Within HSE06+D3, Cu2GaBSe4 in I-4 is found to have a calculated smallest direct gap of 2.35 eV, a calculated band gap in the presence of spin-orbit coupling of 2.29 eV, a calculated density of 5.81 g/cc and an energy relative to competing phases of 9 meV atom⁻¹.
Within HSE06, CsBiCl4 in C2/c is found to have a calculated smallest direct gap of 4.59 eV.
Within HSE06, HgAu2GeSeS3 in Cm, #8 is found to have a calculated smallest direct gap of 1.19 eV and a calculated band gap in the presence of spin-orbit coupling of 1.12 eV.
ZnIn3AsSe4 in P1, #1 was studied in HSE06, where its calculated smallest direct gap equals 1.67 eV.